First-principles data

With transition-state theory on r2SCAN+rVV10 (no better than guessing on published processes), we obtain for the initial uptake of HfCl4 after the inhibitor aniline (100 Pa; a layer with a one-molecule gap in each cell wherever it stays) on bare TiN(100) against amorphous SiO2 terminated by 4.1 OH per nm² (precursor partial pressure 10 Pa) (remark: this method missed its lab check on sticking probabilities; first steps on ideal surfaces, not a film's selectivity; one patch of a glass that a learned potential made; the slab has a lower form; this approach missed its lab check on selectivity; uptake on TiN(100) is rough) a log10 of the uptake rate on TiN(100) over that on SiO2 at 150 °C of -2.5, a log10 of the uptake rate on TiN(100) over that on SiO2 at 250 °C of -2.7 and a log10 of the uptake rate on TiN(100) over that on SiO2 at 350 °C of -2.8.